{"compound": "Ti2TaNi", "space_group": "P4/mmm", "system": "on the lattice of Ti2MoNi", "method": "GGA-PBEsol", "lowest optical-branch frequency at the BZ center (negative for an imaginary mode) [1/cm]": 145.3}
{"compound": "cubic ordered Mg0.75Hg0.25S", "space_group": "P-43m, cubic", "system": "+3% (110) biaxial strain, out-of-plane dimension fixed", "method": "r²SCAN", "mean nearest-neighbour distance [Å]": 2.508, "minimum distance from S to its nearest neighbors [Å]": 2.492, "longest S bond length in the first coordination shell [Å]": 2.616}
{"compound": "cubic W3Ge", "space_group": "Pm-3n, cubic", "method": "HSE06", "formation energy [eV per atom]": 0.17}
{"compound": "tetragonal ordered Cd0.25Hg0.25Zn0.5S", "space_group": "I-4, tetragonal", "method": "Stillinger-Weber (force field)", "arithmetic mean of the Voigt and Reuss shear moduli [GPa]": 28.39, "Hill-averaged Young's modulus [GPa]": 75.47, "elastic tensor component C11 [GPa]": 106.0, "elastic tensor component C12 [GPa]": 59.27, "elastic tensor component C13 [GPa]": 57.48, "elastic tensor component C33 [GPa]": 101.9}
{"compound": "tetragonal ZnInGaS4", "space_group": "I-4, tetragonal", "method": "r²SCAN", "formation energy [eV per atom]": -0.87}
{"compound": "monoclinic ordered ZnSe0.75Te0.25", "space_group": "Cm, monoclinic", "method": "PBEsol0", "calculated band-gap energy [eV]": 2.47}
{"compound": "monoclinic OsHCl6", "space_group": "C2/m, monoclinic", "system": "P = 2 GPa", "method": "SCAN", "net magnetic moment μ [μ_B/atom]": 0.00}
{"compound": "monoclinic Sr2PdIn3", "space_group": "Cm, monoclinic", "method": "GGA-PBEsol", "DOS within ~0.2 eV of EF [states/eV per atom]": 0.394, "arithmetic mean of the Voigt and Reuss shear moduli [GPa]": 21.97, "Hill-averaged Young's modulus [GPa]": 57.14, "Drude plasma energy ħω_p averaged over directions [eV]": 3.264, "⟨ρλ⟩ (orientational average) [10⁻¹⁶ Ω m²]": 27.68, "ν (Hill average)": 0.300}
{"compound": "tetragonal Fe4Co5", "space_group": "I4/mmm, tetragonal", "system": "lattice parameters set to Fe4Pd5 values", "method": "GGA-PBEsol", "remark": "without LO-TO splitting", "highest optical phonon frequency at Γ [1/cm]": 180}
{"compound": "monoclinic PbCdBr2I2", "space_group": "C2/m, monoclinic", "method": "HSE06+D3", "length of lattice vector a [Å]": 15.42, "b [Å]": 4.331, "c-axis length [Å]": 7.614, "calculated density [g/cm^3]": 5.458, "mean nearest-neighbour distance [Å]": 2.927, "β angle of the conventional unit cell [deg]": 118.7}
{"compound": "Sr2AlFeO6", "space_group": "Fm-3m", "method": "HSE06", "remark": "not the ground state", "transverse wave speed cT in a polycrystalline solid [km/s]": 4.608, "Debye temperature ΘD from the average sound velocity [K]": 690.4}
{"compound": "NbZr2C", "space_group": "Cmcm", "system": "+3% biaxial strain in the (010) plane", "method": "r²SCAN", "DOS within ~0.2 eV of EF [states/eV per atom]": 0.883, "E_strained − E_unstrained [meV atom⁻¹]": 25.09, "average in-plane stress (σxx + σyy)/2 (tensile > 0) [GPa]": 7.597}